Calculated properties

Zr$_{3}$Ni$_{3}$InGeBi in #8, temperature: 300
functional: Boltzmann equation in PET-MAD, on a structure that the potential relaxed and DFT didn't
mean lattice thermal conductivity at 300 K by the Boltzmann equation in a learned potential: 6.64 W/(m K)
lattice thermal conductivity in its best direction at 300 K by the Boltzmann equation in a learned potential: 7.64 W/(m K)
lattice thermal conductivity in its worst direction at 300 K by the Boltzmann equation in a learned potential: 6.10 W/(m K)
ratio of the best direction's lattice thermal conductivity to the worst's at 300 K by the Boltzmann equation in a learned potential: 1.25
mean lattice thermal conductivity with one isotope of each element at 300 K by the Boltzmann equation in a learned potential: 6.74 W/(m K)
mean width of the phonons, as a share of their frequency, at 300 K by the Boltzmann equation in a learned potential: 0.91 %

NbV$_{2}$Si in #131, spin-orbit: if heavy
functional: anisotropic Eliashberg theory in r2SCAN
superconducting temperature by anisotropic Eliashberg theory in r2SCAN, with any correction for spin-orbit coupling: 17.3 K

ordered Mg$_{0.5}$Hg$_{0.5}$S in #166
functional: hybrid DFT (HSE06)
theoretical least direct gap: 3.12 eV
density: 4.92 g/cm³
energy above competing phases: 59 meV/atom

Zn4H2SCl4 in Cmc21, temperature: 300
functional: hybrid DFT (HSE06)
lattice thermal conductivity in its best direction at 300 K by the Boltzmann equation in HSE06: 0.76 W/(m K)
mean lattice thermal conductivity with one isotope of each element at 300 K by the Boltzmann equation in HSE06: 0.73 W/(m K)
share of the heat-carrying phonons' scattering that is by four-phonon collisions at 300 K by the Boltzmann equation in HSE06: 43.3 %
free path beyond which half of the heat is carried at 300 K by the Boltzmann equation in HSE06: 9.0 nm
lattice thermal conductivity along a at 300 K by the Boltzmann equation in HSE06: 0.74 W/(m K)
lattice thermal conductivity along b at 300 K by the Boltzmann equation in HSE06: 0.67 W/(m K)